[r2SCAN+rVV10] PuSbTe (P4/nmm), (101) surface, ending in Te over Sb: surface energy per unit area = 0.9 J/m^2
[HSE06 hybrid DFT] YSc3O6 (Ia-3, No. 206), substitutional chlorine impurity at the oxygen site (ClO) (remark: further charges may be stable): (+1/0) CTL above the VBM = 4.86 eV, (+1/0) CTL below the CBM = 0.57 eV